{"formula": "gaseous Nb(NtBu)Cl", "case": "name: (tert-butylimido)chloroniobium", "xc": "r2SCAN-D4//ωB97X-D3(BJ)", "remark": "not checked against measurements", "vertical ionization energy [eV]": 6.97, "adiabatic ionization energy [eV]": 6.78, "vertical electron affinity [eV]": 0.92}
{"formula": "amorphous InGaZnO₄ with 6.9×10¹⁴ OH/cm²", "case": "reaction O-Si(SiCl3)Cl2* + H2O → O-Si(SiCl3)Cl(OH)* + HCl (co-reactant's ligand exchange; following O-H* + Si2Cl6 → O-Si(SiCl3)Cl2* + HCl; the grafted Si is bonded to one O of the surface; SiCl3 = trichlorosilyl), 1.16 nm² supercell", "xc": "RPBE//r2SCAN+rVV10", "remark": "not checked against measurements; one patch of a glass that a learned potential made", "adsorption energy before reaction (negative if bound) [eV]": -0.09, "reaction energy (from the separated reactants to the separated products) [eV]": 0.01, "reaction energy (from the separated reactants to the separated products, at the best site found) [eV]": -0.31, "reaction energy (from the separated reactants to the adsorbed products, before desorption) [eV]": -0.01, "desorption energy of the gaseous product [eV]": 0.02}
{"formula": "an isolated pair of neutral Na and Si atoms", "case": "lowest electronic state found, spin-unrestricted", "xc": "scalar-relativistic LDA", "remark": "unlike r2SCAN's", "net number of unpaired spins (1.2 Å apart)": 1, "net number of unpaired spins (1.3 Å apart)": 1}
{"formula": "a free-standing (01-12) film of 8 cation layers cut from α (corundum, R-3c) Al2O3", "case": "indexed on a 4.8 × 4.8 × 13.0 Å cell, with 1 HCl taken up on each face per 24 Å² cell", "xc": "r2SCAN+rVV10", "remark": "the same calculation in HSE06 missed its lab check; sensitive to the arrangement of H; the k-mesh can miss a band edge", "ionisation energy (from the bulk band edge, mean of both faces) [eV]": 9.11}
{"formula": "SiN:H (amorphous, H content 20 at.%, model Si₄₄N₆₂H₂₆)", "case": "one N2 molecule, at the bottleneck of one simulation cell, in a ring of 8 Si and 8 N, centered 1.37 Å from the nearest atom of the unperturbed glass, shortest contact N–H 2.02 Å", "xc": "rev-vdW-DF2 on r2SCAN+rVV10 geometries", "remark": "not checked against measurements; the glass is a bond-switching model; for the intact gas, which may also react with the glass", "barrier to permeation (highest point of the easiest path through the glass, relative to the free gas) [eV]": 2.18, "barrier to diffusion (highest point of the easiest path through the glass, relative to the lowest site) [eV]": 2.00}
{"formula": "gas-phase dissociative electron attachment e⁻ + Si(nBu)Cl3 → Si(nBu)Cl2⁻ + Cl", "xc": "B2GP-PLYP-D3(BJ)//ωB97X-D3(BJ)", "remark": "not checked against measurements", "thermochemical threshold energy at 0 K [eV]": 2.59}
{"formula": "a single Mo adatom on one layer of pseudomorphic Mo on Ta(110)", "xc": "transition-state theory on PBEsol with r2SCAN+rVV10's prefactor", "remark": "not checked against measurements; the added element's arrangement is assumed; the prefactor is assumed, and may be tenfold off", "rate per path of exchange with a surface atom (25 °C) [s⁻¹]": 4.9e-10, "rate per path of exchange with a surface atom (100 °C) [s⁻¹]": 1e-05, "rate per path of exchange with a surface atom (250 °C) [s⁻¹]": 0.84, "rate per path of exchange with a surface atom (400 °C) [s⁻¹]": 450}
{"formula": "Mo(110) (clean surface)", "case": "dicarbonyl(methylcyclopentadienyl)(nitrosyl)molybdenum adsorbed on a full inhibitor layer of bis(dimethylamino)dimethylsilane (bound by SiMe2(NMe2)2 → SiC6H17N2* + ½ H2; 2.0 per nm²), less one molecule per cell,, surface cell area 1.54 nm²", "xc": "transition-state theory on r2SCAN+rVV10", "remark": "not checked against measurements; the adsorbed molecule has taken so much charge that it has all but reacted; with estimated vibrations", "Arrhenius activation energy of molecular desorption (250 °C) [eV]": 6.77, "log10 of the prefactor of molecular desorption in s⁻¹ (250 °C)": 21.4, "log10 of the rate constant of molecular desorption in s⁻¹ (150 °C)": -59.3, "log10 of the rate constant of molecular desorption in s⁻¹ (250 °C)": -43.9, "log10 of the rate constant of molecular desorption in s⁻¹ (350 °C)": -33.4}
{"formula": "amorphous WO3 with 4.1 OH per nm² (a model of tungsten's native oxide)", "case": "reaction O-H* + MoO2Cl2 → O-MoO2Cl* + HCl at a full inhibitor layer of ethanol (bound by EtOH + OH* → C2H5O* + H2O; 3.4 per nm²), 1.46 nm² cell", "xc": "ωB97M-V//r2SCAN+rVV10", "remark": "not checked against measurements; one patch of a glass that a learned potential made", "transition-state energy (relative to the separated reactants) [eV]": 0.35, "activation barrier (from the adsorbed state) [eV]": 1.15, "shift of the transition-state energy by the inhibitor (inhibited less uninhibited surface, each at its best site) [eV]": 0.55, "reaction energy (from the separated reactants to the adsorbed products) [eV]": -0.08, "reaction energy (from the separated reactants to the separated products) [eV]": 0.21}
{"formula": "gas-phase ion-pair formation e⁻ + RhCp(PF3) → RhCp⁺ + PF3⁻ + e⁻", "xc": "ωB97M-V//ωB97X-D3(BJ)", "remark": "not checked against measurements; a ground state's spin is unsure", "thermochemical threshold energy at 0 K [eV]": 8.68}
{"formula": "wz-AlN:Zn,Ge with 12.5% Zn and 12.5% Ge as percentages of all cation sites", "case": "σ = 0, monodomain, single SQS configuration, Al₃₆Zn₆Ge₆N₄₈", "xc": "LDA", "remark": "the same calculation in r2SCAN+rVV10 missed its lab check", "piezoelectric constant d33 [pm/V]": 4.9, "piezoelectric constant d31 [pm/V]": -2.2, "piezoelectric constant d15 [pm/V]": -3.7, "piezoelectric constant d33,f of a clamped film (along c) [pm/V]": 3.62}
{"formula": "the aqueous cleavage of the Si-O bond of SiF-O at a corner of the cage Si4O6, whose other corners bear H (a cluster model of SiO2) by F⁻", "case": "3 further explicit waters, etchant at 1 mol/L, associative path", "xc": "r2SCAN-D4/SMD//B3LYP-D4", "remark": "this method missed its lab check; in ωB97M-V/SMD it lies below a neighboring minimum, so is no barrier from that side", "Gibbs energy of the first transition state relative to the separated reactants (Si-F forms, 25 °C) [kJ/mol]": 32.8}